We ran PET-OMAD-S (machine-learned potential) on Ge₃Si₂ (Imm2) and found that its lowest q = 0 optical phonon frequency ν_opt (minus sign if imaginary) is 63.24 cm^-1.
We ran PET-MAD-S 1.6 (machine-learned potential) on CaInAlTe4 (P4/nbm) (remark: without LO-TO splitting) and found that its ω_max(Γ) is 330 cm^-1.